DFT results

Task: estimate the PBEsol+DMFT result for the (10-10) CoFe2 surface (space group P-3m1, trigonal) (slab thickness = 6.9 Å).
Answer: theoretical bandgap 0.00 eV